Calculations on the reaction Ru(acac)2(CO)2* → Ru(CH3C(O)CHC(CH2)O)(acac)(CO)2* + H* on Ru(0001) precovered with 7.5 H per nm² (1.59 nm² cell, acac: acetylacetonate) with rev-vdW-DF2 yield a stretched C-H bond length in the TS geometry (bond breaking) of 1.41 Å, an imaginary frequency of the transition state (magnitude, rigid slab) of 712 1/cm, a net Bader charge of the adsorbate at the transition state of -0.93 e and a zero-point energy correction to the forward activation energy of -0.13 eV.
Calculations on the gas-phase dissociative ionization e⁻ + GaCl2(OPh) → GaCl2⁺ + OPh + 2 e⁻ with B2GP-PLYP-D3(BJ)//ωB97X-D3(BJ) (remark: not checked against measurements; spin-contaminated) yield a thermochemical onset at 0 K of 11.28 eV.
Calculations on a free-standing 1.26 nm diameter [110] nanowire of molybdenum disilicide [I4/mmm] (42 atoms per repeat, as Mo14Si28, 300 K, current along the wire, by projection on atomic spheres) with r2SCAN (remark: magnetic here, unlike the bulk, perhaps spuriously; functionals differ widely on its moments; its moments gain little, and may vanish with more k-points) yield a proportion of the total ballistic conductance G_bal on atoms with reduced coordination of 84.0 %.
Calculations on the Vac_{N}–H_{i} pair in beta-silicon nitride (charge +2, Cs symmetry, local vibrational mode: the only one) with HSE06 at r2SCAN's lattice yield an ω_harm of 1213 1/cm.
With RPBE, we obtain for a stepped Mo(110) surface with a single W adatom at a close-packed step (remark: the same calculation in r2SCAN+rVV10 missed its lab check on metal adatoms) an adatom adsorption energy at the lower step edge, referenced to the isolated atom (negative if bound) of -6.599 eV.
With r2SCAN-D4/SMD//B3LYP-D4, we obtain for aqueous-phase scission of the silicon–nitrogen bond in Si(OH)3-NHCH3 (a molecular model for SiCN) by the HF2⁻ ion (3 further explicit waters, etchant at 1 mol/L, associative path) (remark: this method missed its lab check; the change with temperature is unreliable; ωB97M-V's Si-N barriers are far below those from measured etch rates) a log10 of the Eyring rate constant per bond (s⁻¹) at 80 °C and 1 M etchant of 9.0.
With ωB97M-V//ωB97X-D3(BJ), we obtain for the gas-phase ion-pair formation e⁻ + SnMe2(NH2) → SnMe(NH2)⁺ + CH3⁻ + e⁻ (remark: not checked against measurements) a thermochemical onset at 0 K of 9.19 eV.
With r2SCAN with a full core hole, we obtain for an O atom (neighbours Zn at 1.96 Å (which has 4 O), In at 2.04 Å (5 O), In at 2.15 Å (5 O), In at 2.41 Å (6 O)) in a-InGaZnO (In:Ga:Zn = 5:1:3) (defect-free, quenched sample 4, 1 eV broadening, energy scale calibrated to ZnO's measured peak) (remark: such values missed their lab check; a learned potential made the glass) an O K-edge XANES onset energy at σ = 0.25 Mb of 531.21 eV, a normalized first moment of the O K-edge XAS spectrum over 528–548 eV of 538.30 eV, a 1st peak energy in O K-XANES (of 2 peaks) of 534.1 eV and an energy position of oxygen K-edge XANES peak 2 of 2 of 539.8 eV.